First-principles data

When Nb$_{2}$NiSe$_{4}$S$_{2}$ [C2/m] is calculated with r2SCAN+rVV10, the reflectance (450 nm) is 35 %, the reflectance (550 nm) is 37 %, the reflectance (633 nm) is 38 % and the reflectance (650 nm) is 38 %.